rev-vdW-DF2 predicts that the surface reaction Mo(NH2)Br2(ads) → Mo(NH)Br2(ads) + H(ads) on the Mo/N-terminated (001) plane of β-Mo2N has a N-H separation at the saddle point for the dissociating bond of 1.44 angstrom, an imaginary frequency of the transition state (magnitude, rigid slab) of 1280 cm^-1, a Bader charge on the adsorbate in the transition state (net) of -0.83 e and a ΔE_ZPE‡ for the forward reaction of -0.24 eV.

rev-vdW-DF2 predicts that the reaction N2H4* → NH2NH* + H* on Mo(110) precovered with 7.1 NH per nm² (1.12 nm² cell) (remark: the layer has a lower arrangement that the search missed; the layer rearranges into a higher form than its reference, and a lower one may exist; the search may have missed a lower arrangement of the layer) has a N-H separation at the saddle point for the dissociating bond of 1.29 angstrom, an imaginary frequency of the transition state (magnitude, rigid slab) of 1159 cm^-1, a Bader charge on the adsorbate in the transition state (net) of -0.34 e and a ΔE_ZPE‡ for the forward reaction of -0.18 eV.

rev-vdW-DF2 gives the reaction of adsorbed NH with adsorbed O to form adsorbed OH and adsorbed N on ruthenium (10-15) a N-H separation at the saddle point for the dissociating bond of 1.24 angstrom, a r(H···O) of the newly forming bond in the transition structure of 1.25 angstrom, an imaginary frequency of the transition state (magnitude, rigid slab) of 1247 cm^-1, a Bader charge on the adsorbate in the transition state (net) of -1.39 e and a ΔE_ZPE‡ for the forward reaction of -0.11 eV.

rev-vdW-DF2 predicts that the surface dissociation step Ti(NH)F* + * → TiNF* + H* on N/Ti-terminated TiN(100) (remark: the barrier may be too low, as DFT didn't follow the whole path) has a N-H separation at the saddle point for the dissociating bond of 1.46 angstrom, an imaginary frequency of the transition state (magnitude, rigid slab) of 1199 cm^-1, a Bader charge on the adsorbate in the transition state (net) of -0.62 e and a ΔE_ZPE‡ for the forward reaction of -0.11 eV.

rev-vdW-DF2 predicts that the decomposition of adsorbed Ta(NH3)Br5 to adsorbed Ta(NH2)Br5 and adsorbed H on the nitrogen-terminated (10-11) face of ε-TaN has a N-H separation at the saddle point for the dissociating bond of 1.34 angstrom, an imaginary frequency of the transition state (magnitude, rigid slab) of 1092 cm^-1, a Bader charge on the adsorbate in the transition state (net) of -0.41 e and a ΔE_ZPE‡ for the forward reaction of -0.18 eV.